Computed values

Task: estimate the r2SCAN result for a Zn atom (bonded to 4 O; 2.50 Å from the defect) at interstitial H (charge +1; as a hydroxyl; nearest metals Zn at 2.4 Å, Zn at 2.4 Å, Zn at 2.5 Å, Ga at 2.6 Å and Zn at 2.6 Å) in amorphous mixed oxide of indium, gallium and zinc in the atomic proportions 1:3:6 (remark: not checked against measurements; a learned potential made the glass; without the cell's charged background, about 0.2 eV higher per unit of positive charge; with the core hole its sign may differ).
Answer: initial-state ΔBE(Zn 1s) vs. the Zn mean in the defect-free film -0.17 eV and ΔE$_{B}$(Zn 1s, initial state) with respect to the same site in the defect-free cell -0.14 eV

Task: estimate the optB88-vdW//rev-vdW-DF2 result for the reaction AlH3(N(CH3)3)* → AlH2(N(CH3)3)* + H* on Al-terminated Al3Ta(110) precovered with 5.7 I per nm² (1.4 nm² cell) (remark: the same calculation in rev-vdW-DF2 missed its lab check on clean surfaces' barriers; the layer rearranges into a higher form than its reference, and a lower one may exist; it binds differently on the clean surface; the clean surface's value is doubtful).
Answer: difference in gas-referenced transition-state energy between the covered and clean surfaces (covered − clean) 0.06 eV

Q: What does LAK ΔSCF on r²SCAN geometries give for an O atom (bonded to 2 Ti at 1.94 to 2.07 Å and 1 Zr at 2.01 Å; 2.7 Å from the defect's centre; 1.7 Å into the monoclinic ZrO2(010) from the electrode's outer plane) at F on O's site (2.0 Å into the monoclinic ZrO2(010) from the electrode's outer plane) in a stack of (010)-oriented monoclinic ZrO$_{2}$ between two (001)-oriented TiN electrodes with O added at an areal density of 5.5 nm⁻² (remark: atoms' shifts narrowly missed their lab check; one small model of the interface)?
A: The O 1s binding energy shift with respect to the same atom without the defect is 0.12 eV.

Task: estimate the rev-vdW-DF2 result for a WSe$_{2}$ multilayer of 5 layers stacked AbA/CaC/BcB/CbC/BcB from the bottom up (stacking order: bottom → top, anions: uppercase) (remark: not checked against measurements; sensitive to the choice of valence shells).
Answer: per-interface interlayer cohesive energy 22.79 meV/Å²